We ran r²SCAN on the (011) surface of ErCoC2 (space group Amm2) (ending in Co over C) and found that its work function is 4.1 eV.
We ran r²SCAN on the (11$\bar{2}$0) Ti$_{3}$Rh$_{2}$In$_{3}$ surface (space group P$\bar{6}$2m) (2 In termination above In) and found that its work function is 4.3 eV.
When the (001) La$_{2}$Ni$_{3}$ surface (space group Cmce) (a half-occupied layer of Ni termination above La) is calculated with r²SCAN, the work function is 2.6 eV.
We ran r²SCAN on the (001) surface of NdPd2Si2 (space group I4/mmm) (ending in Si over 2 Pd) and found that its work function is 4.7 eV.
We ran r²SCAN on the (100) MgV$_{6}$O$_{15}$ surface (space group Cm) (O termination above Mg) and found that its work function is 5.7 eV.
We ran r²SCAN on the (10-11) surface of YZrAs2 (space group R-3m) (ending in Y over As) and found that its work function is 2.8 eV.
When the (110) cubic perovskite CsYbF$_{3}$ surface (a half-occupied layer of CsYbF termination above 2 F) is calculated with r²SCAN, the work function is 2.5 eV.
We ran r²SCAN on the (10$\bar{1}$1) hexagonal-diamond Ge surface (space group P6$_{3}$/mmc) (Ge termination above Ge and Ge) and found that its work function is 4.7 eV. Experiment gives Ge (diamond, Fd-3m) a work function of 5 eV.
When the (001) NbWS$_{4}$ surface (space group Pm) (2 S termination above NbW) is calculated with r2SCAN+rVV10, the work function is 6.1 eV.
When the (110) surface of ScPd2Zn2 (space group C2/m) (ending in half a plane of Sc over Zn) is calculated with r²SCAN, the work function is 3.1 eV.
We ran r2SCAN+rVV10 on the (001) surface of CuHg2GaTe4 (space group I-4) (ending in CuHg over 2 Te) and found that its work function is 5.7 eV.
When the (10$\bar{1}$0) MnPtAl surface (space group P6$_{3}$/mmc) (PtAl termination above PtAl) is calculated with r²SCAN, the work function is 4.4 eV.
When the (110) rock-salt EuS surface (EuS termination above EuS) is calculated with r2SCAN+rVV10, the work function is 2.4 eV. As measured, EuS (cubic, Fm-3m) has a work function of 3.3 eV.
We ran r²SCAN on the (0001) CaCu5-type YFe$_{5}$ surface (YFe$_{2}$ termination above 3 Fe) and found that its work function is 3.8 eV.
We ran r²SCAN on the (010) LaAgAs$_{2}$ surface (space group Pbcm) (La termination above La and 2 As) and found that its work function is 3.0 eV.
We ran r²SCAN on the (100) Ti$_{2}$Co surface (space group Fd$\bar{3}$m) (4 Ti termination above Ti) and found that its work function is 3.6 eV.
When the (001) surface of NiPd5 (space group P4/mmm) (ending in Pd over Pd, Pd, Pd and Ni) is calculated with r²SCAN, the work function is 5.1 eV.
When the (001) Ba$_{5}$Bi$_{2}$P surface (space group C2/c) (Ba termination above Ba and BaBi) is calculated with r2SCAN+rVV10, the work function is 2.4 eV.
When the (101) BeZnGe$_{2}$As$_{4}$ surface (space group I$\bar{4}$2m) (a half-occupied layer of As termination above Zn) is calculated with r²SCAN, the work function is 5.1 eV.
We ran r²SCAN on the (101) Nb$_{5}$Si$_{3}$ surface (space group I4/mcm) (Nb termination above Si) and found that its work function is 3.9 eV.
When the (001) Ru$_{7}$IrO$_{16}$ surface (space group Immm) (Ru$_{2}$O$_{4}$ termination above Ru$_{2}$O$_{4}$ and RuIrO$_{4}$) is calculated with r²SCAN, the work function is 4.4 eV.
When the (001) Mn$_{3}$Fe$_{3}$Ga$_{2}$ surface (space group Pmmm) (MnGa termination above 2 Fe) is calculated with r²SCAN, the work function is 4.6 eV.
We ran r²SCAN on the (011) La$_{3}$Mg$_{2}$Au$_{3}$Sn surface (space group Amm2) (a half-occupied layer of La termination above La and Au) and found that its work function is 2.7 eV.
When the (0001) WRu$_{3}$ surface (space group P$\bar{6}$m2) (Ru termination above W) is calculated with r²SCAN, the work function is 4.5 eV.
We ran r²SCAN on the (10$\bar{1}$1) ZnTi$_{3}$N$_{2}$ surface (space group P6$_{3}$/mmc) (Ti termination above N, Zn (out of ZnN), Ti, Ti, Ti, N (out of ZnN) and N) and found that its work function is 3.3 eV.
When the (001) Cr$_{3}$GeN surface (space group P$\bar{4}$2$_{1}$m) (Ge termination above 2 Cr) is calculated with r²SCAN, the work function is 4.0 eV.
When the (111) NiSi$_{64}$ surface (space group P$\bar{4}$3m) (16 Si termination above 16 Si and Ni) is calculated with r²SCAN, the work function is 4.7 eV.
When the (110) MnCo$_{3}$Ga$_{2}$ surface (space group Cmmm) (Co termination above Ga, Co and Ga) is calculated with r²SCAN, the work function is 4.1 eV.
We ran r²SCAN on the (111) Nb$_{6}$RuPd surface (space group Pm$\bar{3}$) (a half-occupied layer of Pd termination above 3 Nb) and found that its work function is 3.7 eV.
We ran r²SCAN on the (110) Nb$_{4}$VSi$_{3}$ surface (space group I4/mcm) (V$_{2}$Si$_{2}$ termination above 2 Nb) and found that its work function is 4.6 eV.
When the (110) B1 InAs surface (a half-occupied layer of InAs termination above InAs) is calculated with r²SCAN, the work function is 4.5 eV. When InAs (F-43m) is measured, the work function is 4.9 eV (single crystal, (110) face, cleaved facet).
When the (001) NiPd$_{4}$Al surface (space group Cmmm) (Pd$_{2}$Al termination above NiPd$_{2}$) is calculated with r²SCAN, the work function is 4.7 eV.